DFT results

AlIn2GaAsP3 (Cm, no. 8) | HSE (remark: doubtful: it includes the strain energy of another functional's geometry) | mixing energy relative to AlIn2GaAs4 and AlIn2GaP4 in the P-42m structure: 4.898 meV atom⁻¹